Crystal; Symmetry; Theory; Fermi-level density of states [per eV per atom]
Nb5WMo6; Immm; r2SCAN; 0.53
Ca3Th2UN6; C2/m; r2SCAN; 0.33
Sc2Co12B7; P-6; r2SCAN; 0.70
La6CO5; C2/m; r2SCAN; 0.34
Sc2Pd3Ag3; P63/mmc; r2SCAN; 0.47
UMoB4; Cmmm; r2SCAN; 0.44
IrSn4; Ccce; r2SCAN; 0.33
ScNi2Zn4; I4/mmm; r2SCAN; 0.44
BaAuZnGa2; I-4m2; r2SCAN; 0.56
SrRuIrSi2; I-4m2; r2SCAN; 0.40
Ba2MgIn3Sn4; P-4m2; r2SCAN; 0.28
Ti2Ru5GeB2; P4/mbm; r2SCAN; 0.44
EuBiVO5; P-1; r2SCAN; 0.42
NiTe; R3m; r2SCAN; 0.53
FeNi2Cu; I4/mmm; r2SCAN; 0.46
Fr3Rb2(O2)4; C2/m; r2SCAN+rVV10; 0.62